Calculated properties

## diamond (carbon), molybdenum at a substitutional site, q = -1, S = 1/2, n_def = 1 × 10²⁰ cm⁻³, no scattering by free electrons or holes
HSE06 (partly with r2SCAN force constants) + T-matrix and Boltzmann transport results
remark: the same calculation in r2SCAN missed its lab check on dopants that give free carriers; leaves out scattering by the defect's spin or reorientation; rough, as its electronic state depends on the k-points; the force constants are rough
mean phonon-defect scattering rate from the force-constant change alone (4 THz): 0.65 ns⁻¹
mean phonon-defect scattering rate from the force-constant change alone (6 THz): 3.6 ns⁻¹
mean phonon-defect scattering rate from the force-constant change alone (8 THz): 14 ns⁻¹
mean phonon-defect scattering rate from the force-constant change alone (12 THz): 310 ns⁻¹
mean phonon-defect scattering rate from the force-constant change alone (16 THz): 190 ns⁻¹
mean phonon-defect scattering rate from the force-constant change alone (24 THz): 120 ns⁻¹

## CoCl adsorbed on Co/Si-terminated CoSi(100) precovered with 15.4 Si per nm², 1.17 nm² cell
r2SCAN+rVV10//rev-vdW-DF2 results
remark: the same calculation in rev-vdW-DF2 missed its lab check on clean surfaces; the slab's lower magnetic state isn't used
formation energy (against Co(s), HCl(g) and H2(g)): -1.24 eV

## IrIn3 (space group Pnma), r2SCAN structure, axes c < a < b
r2SCAN + Boltzmann transport with a constant mean free path results
remark: not checked against measurements
transverse orbital magnetoresistance Δρ/ρ (averaged over three axes, with field times mean free path at 100 T nm): 3.3 %
transverse orbital magnetoresistance Δρ/ρ (averaged over three axes, with field times mean free path at 1000 T nm): 76 %
longitudinal orbital magnetoresistance Δρ/ρ (averaged over three axes, with field times mean free path at 100 T nm): 2.3 %
longitudinal orbital magnetoresistance Δρ/ρ (averaged over three axes, with field times mean free path at 1000 T nm): 38 %

## gaseous Co(OSi(OH)3)(CO)2
ωB97X-D3(BJ) results
dipole moment: 1.70 D

## Al(CH3CH(CH2)CH3)(N(CH3)2) adsorbed on Al-terminated Al3Ta(110)
RPBE//rev-vdW-DF2 results
remark: the same calculation in rev-vdW-DF2 missed its lab check
formation energy (against Al(s), CH4(g), NH3(g) and H2(g)): 4.65 eV

## gas-phase reaction Si(allyl)H3 → SiH3 + allyl
r2SCAN-D4//PBE0-D3(BJ) results
remark: not checked against measurements
bond dissociation enthalpy at 298 K: 263.6 kJ/mol

## 4H-SiC (space group P63mc), B on C's site next to interstitial F, in its lowest form at each charge
HSE06 results
remark: not checked against measurements
transition level above the valence band top at a hydrostatic volume change of -1.5% (+2/+1): 0.416 eV
transition level above the valence band top at a hydrostatic volume change of +1.5% (+2/+1): 0.404 eV
transition level above the valence band top at -1% strain under uniaxial stress along [100] in the most favourable orientation (+2/+1): 0.257 eV
transition level above the valence band top at +1% strain under uniaxial stress along [100] in the most favourable orientation (+2/+1): 0.457 eV

## GaP (gallium phosphide), phosphorus vacancy, charge 0, spin 1/2, about Cs symmetry, nucleus: Ga with 3 P at 2.38 to 2.48 Å, 3.64 Å from the atom with the most spin
r2SCAN on HSE06 geometries results
remark: this charge is never the stable one; the isotropic part lacks core polarization; in a test radical the isotropic part was over 25% off the all-electron value
isotropic ⁶⁹Ga hyperfine coupling a: 810 MHz
axial ⁶⁹Ga hyperfine coupling b (A∥ = a + 2b): 25.6 MHz

## nitrogen substituting for oxygen in amorphous indium gallium oxide with In:Ga = 2:1, at an O position whose bonds to In were 2.08, 2.14, 2.15 and 2.40 Å long before the defect was created
HISS results
remark: a learned potential made the glass; not checked against measurements, and a related check on crystals missed; one site in one model
reaction energy of filling the O vacancy (negative if favourable) (from ½N2, charge 0 when empty and -1 when filled, Fermi level at the conduction band minimum): 0.13 eV
reaction energy of filling the O vacancy (negative if favourable) (from ½N2, charge +2 when empty and -1 when filled, Fermi level at the conduction band minimum): -0.16 eV

## Ti_ad on free-standing monolayer PdS2 (pentagonal)
rev-vdW-DF2 results
remark: an unsure charge correction; such values missed their lab check
transition level above valence band (-1/-2): 2.07 eV
transition level below conduction band (-1/-2): -0.77 eV
transition level relative to the vacuum level (-1/-2): -3.71 eV

## C2H6 adsorbed on Si-terminated ZrSi2(021) (axes c < a < b)
rev-vdW-DF2 results
remark: this method missed its lab check on binding energies
harmonic free energy of adsorption at 10 Pa (200 °C): 0.73 eV
harmonic free energy of adsorption at 10 Pa (300 °C): 0.92 eV
harmonic free energy of adsorption at 10 Pa (400 °C): 1.10 eV

## clean C54-TiSi2(001) slab, surface Ti atom (bonded to 7 Si, and to Cl of the adsorbate; level with the adsorbate-free surface's top heavy atom) beside adsorbed atomic Cl, adsorption density 0.64 nm⁻²
r2SCAN ΔSCF on r2SCAN+rVV10 geometries results
remark: its lab check passed, but had no case like this; the thin slab distorts; the surface is metastable, as it has a lower form; includes a rearrangement of the slab; a bond of the surface opens
core-level Ti 2p3/2 binding-energy shift (relative to the substrate's own line): 0.60 eV
initial-state part of the Ti 2p3/2 shift (relative to the substrate's own line): 0.89 eV
final-state (screening) part of the Ti 2p3/2 shift (relative to the substrate's own line): -0.29 eV